Calculated properties

COOH(ads) → CO2(ads) + H(ads) on Si-terminated NiSi2(111) by optB88-vdW//rev-vdW-DF2 (remark: the same calculation in rev-vdW-DF2 missed its lab check) -> activation barrier from the adsorbed reactant 0.87 eV
Si(CH3)2(CHCH2)* → Si(CH3)2* + CH2CH* on Cu(111) by RPBE//rev-vdW-DF2 -> activation barrier from the adsorbed reactant 0.93 eV
dissociation of adsorbed RuO2 into adsorbed RuO and O on Ru(0001) by rev-vdW-DF2 (remark: this method missed its lab check) -> activation barrier from the adsorbed reactant 0.20 eV, energy of the transition state relative to the gas-phase reactant -4.83 eV
dissociation of adsorbed SiCl4 into adsorbed SiCl3 and Cl on Co(0001) by r2SCAN+rVV10//rev-vdW-DF2 (remark: the same calculation in rev-vdW-DF2 missed its lab check; DFT didn't follow the whole path) -> activation barrier from the adsorbed reactant 0.43 eV, energy of the transition state relative to the gas-phase reactant -0.11 eV
decomposition of adsorbed CHNH2 to adsorbed NH2 and adsorbed CH on Hf/N-terminated HfN(100) by rev-vdW-DF2 (remark: this method missed its lab check; the program warned about an electronic state) -> activation barrier from the adsorbed reactant 0.87 eV
dissociation of adsorbed MoOF3 into adsorbed MoF3 and O on Mo(321) by r2SCAN+rVV10//rev-vdW-DF2 (remark: the same calculation in rev-vdW-DF2 missed its lab check) -> activation barrier from the adsorbed reactant 0.68 eV
C2H6* → 2 CH3* on the Ru/Si-terminated (110) surface of CsCl-type RuSi by rev-vdW-DF2 (remark: this method missed its lab check) -> activation barrier from the adsorbed reactant 2.54 eV, energy of the transition state relative to the gas-phase reactant 2.30 eV
CH3C(O)CHC(CH2)O* dissociation into CH3C(O)CHCCH2* + O* on ScSi(010) (Sc/Si termination, c < a < b setting) by r2SCAN+rVV10//rev-vdW-DF2 (remark: the same calculation in rev-vdW-DF2 missed its lab check; the program warned about an electronic state) -> activation barrier from the adsorbed reactant 1.30 eV